Compound	Case	Theory	Remark	Result
H-terminated Si(110) (apart from the reaction site)	band of the bend of SiH bonded to three Si (mixed with the rock of BH2 bonded to Si; 7 modes per cell) at the reacting site after the step BH3(g) → BH2* + H* (at two bonded surface atoms (bare Si and bare Si)), slab model with a cell area of 1.3 nm²	r²SCAN+rVV10	the product may have lower forms	harmonic wavenumber of the lowest mode in the band 605 cm^-1; ω_harm (highest mode of the band) 648 cm^-1
hydroxylated α-cristobalite SiO2(101) (single silanols, 4.9 OH/nm²)	band of the antisymmetric C-H stretch of CH3 bonded to C (2 modes per cell) at the reacting site after the step O-H* + Si(nPr)Cl3 → O-Si(nPr)Cl2* + HCl, slab model with a cell area of 1.6 nm²	r²SCAN+rVV10	such values missed their lab check in r2SCAN+rVV10; the product may have lower forms	harmonic wavenumber of the lowest mode in the band 3085 cm^-1; ω_harm (highest mode of the band) 3100 cm^-1; harmonic frequency ω seen with the IR field perpendicular to the surface plane 3085 cm^-1; infrared absorption wavenumber (harmonic approx., in-plane field) 3093 cm^-1